First-principles data

ordered Mg$_{0.75}$Zn$_{0.25}$S(331) surface (space group P$\bar{4}$3m, no. 215) by r²SCAN -> surface energy σ 0.8 J/m²
(XeF$_2$)(N$_2$O$_4$) (space group P$\bar{1}$, no. 2), (1$\bar{1}$0) face by r²SCAN+rVV10 -> surface energy σ 0.1 J/m²
Ti$_2$AlGe$_3$(115) surface (space group Amm2, no. 38) by r²SCAN -> surface energy σ 1.4 J/m²
InAl3N4 (space group Cm), (11-1) surface by r²SCAN -> surface energy σ 1.9 J/m²
ordered Sn$_{0.75}$Ge$_{0.25}$O$_2$(010) surface (space group Immm, no. 71) by r²SCAN -> surface energy σ 1.2 J/m²
K$_3$AsSe$_3$(111) surface (space group P2$_1$3, no. 198) by r²SCAN+rVV10 -> surface energy σ 0.3 J/m²
Cu$_3$VS$_4$(311) surface (space group P$\bar{4}$3m, no. 215) by r²SCAN (remark: may be polar) -> surface energy σ 0.7 J/m²
Ba$_4$Bi$_2$O(101) surface (space group I4mm, no. 107) by r²SCAN+rVV10 -> surface energy σ 0.6 J/m²
RbIn2As2 (space group P63/mmc), (11-26) surface by r²SCAN+rVV10 -> surface energy σ 0.4 J/m²
ZnAl$_2$GeN$_4$(010) surface (space group Pmn2$_1$, no. 31) by r²SCAN -> surface energy σ 2.0 J/m²
Mo$_5$Cr$_{11}$(110) surface (space group Pm, no. 6), spin-restricted by LDA -> surface energy σ 3.3 J/m²
In$_2$SnSe(102) surface (space group I$\bar{4}$2d, no. 122) by r²SCAN+rVV10 -> surface energy σ 0.5 J/m²
LiNbO3-type NiTiO$_3$(10$\bar{1}$4) surface by r²SCAN+U -> surface energy σ 1.5 J/m²
TlIn$_5$S$_6$(001) surface (space group P2$_1$/m, no. 11) by r²SCAN (remark: perhaps lowered by a distortion) -> surface energy σ 0.3 J/m²
Sr$_2$La$_2$Cr$_3$MoO$_{12}$(31$\bar{1}$) surface (space group C2/m, no. 12) by r²SCAN -> surface energy σ 1.5 J/m²
In$_5$Bi$_3$(112) surface (space group I4/mcm, no. 140) by LDA -> surface energy σ 0.5 J/m²
Na$_3$Cu$_2$FeO$_6$(111) surface (space group C2/m, no. 12) by r²SCAN+U -> surface energy σ 1.0 J/m²
LiYB$_{12}$(211) surface (space group Fm$\bar{3}$m, no. 225) by r²SCAN -> surface energy σ 2.2 J/m²
SrO2 (space group Immm), (101) surface by r²SCAN (remark: perhaps lowered by a distortion) -> surface energy σ 0.5 J/m²
Ba$_2$La$_2$O$_5$(100) surface (space group Cmce, no. 64) by r²SCAN -> surface energy σ 0.7 J/m²
Mn$_2$Pd$_5$Cu(110) surface (space group Cmmm, no. 65) by r²SCAN -> surface energy σ 1.7 J/m²
Ti$_4$AgIn(001) surface (space group P4/mmm, no. 123) by r²SCAN -> surface energy σ 1.4 J/m²
AgMg2InSe4 (space group Pmn21), (120) surface by r²SCAN+rVV10 -> surface energy σ 0.5 J/m²
In$_2$Ga$_3$As$_3$S$_3$(121) surface (space group Pmm2, no. 25) by r²SCAN -> surface energy σ 0.7 J/m²
Cu$_2$HfGa(311) surface (space group Fm$\bar{3}$m, no. 225) by r²SCAN -> surface energy σ 1.7 J/m²
Cs$_4$O(332) surface (space group I4$_1$/amd, no. 141) by r²SCAN+rVV10 (remark: perhaps lowered by a distortion) -> surface energy σ 0.1 J/m²
ZnBe$_3$Te$_4$(331) surface (space group P$\bar{4}$3m, no. 215) by r²SCAN -> surface energy σ 0.5 J/m²
BaCaSn(100) surface (space group Pnma, no. 62) by r²SCAN+rVV10 -> surface energy σ 0.7 J/m²
Pb7SnTe8 (space group Fm-3m), (311) surface by r²SCAN+rVV10 -> surface energy σ 0.4 J/m²
Ge$_5$Te$_6$(010) surface (space group C2/m, no. 12) by r²SCAN+D4 -> surface energy σ 0.3 J/m²
Sc$_5$Se$_6$(10$\bar{1}$) surface (space group C2/m, no. 12) by r²SCAN+rVV10 -> surface energy σ 0.7 J/m²
LaGaGeH(01$\bar{1}$1) surface (space group P3m1, no. 156) by r²SCAN+rVV10 -> surface energy σ 0.7 J/m²